Simulation summary

r²SCAN run on Na₂MgSiO₄ (Pna2₁, No. 33), for T = 300 K finished: a-axis κ_ph within one 100 nm crystallite = 1.3 W m-1 K-1, lattice thermal conductivity κ_L of an individual 100 nm crystallite along the b axis = 1.4 W m-1 K-1, κ_L ∥ c (within one 100 nm grain) = 2.0 W m-1 K-1
r²SCAN run on Mg2MnCr3S8 (R-3m), at 300 K (remark: metallic, and in good metals electrons carry most of the heat; the lattice part leaves out scattering by electrons, so may be too high) finished: a-axis κ_ph within one 100 nm crystallite = 5.0 W m-1 K-1, lattice thermal conductivity κ_L of an individual 100 nm crystallite along the b axis = 5.0 W m-1 K-1, κ_L ∥ c (within one 100 nm grain) = 3.7 W m-1 K-1
r²SCAN run on Mo2C (P-31m), at 600 K (remark: metallic, and in good metals electrons carry most of the heat; by r2SCAN, their part is 15 W/(m K) at 300 K; the lattice part leaves out scattering by electrons, so may be too high) finished: a-axis κ_ph within one 100 nm crystallite = 6.8 W m-1 K-1, lattice thermal conductivity κ_L of an individual 100 nm crystallite along the b axis = 6.8 W m-1 K-1, κ_L ∥ c (within one 100 nm grain) = 5.9 W m-1 K-1
r2SCAN+rVV10 run on barium calcium selenide (Ba₃CaSe₄) (Cmmm, No. 65), for T = 600 K finished: a-axis κ_ph within one 100 nm crystallite = 1.2 W m-1 K-1, lattice thermal conductivity κ_L of an individual 100 nm crystallite along the b axis = 1.1 W m-1 K-1, κ_L ∥ c (within one 100 nm grain) = 1.4 W m-1 K-1